DFT results

Compound; Symmetry; Method; Rate of change of the top mode's frequency with pressure [cm-1/GPa]; Mode Grüneisen parameter γ(ω_max); γ_min for phonon modes with ω ≥ 50 cm-1; Volumetric elastic modulus [GPa]
LaIrIn₅; P4/mmm, tetragonal; r2SCAN; 4.6; 2.06; 0.8; 78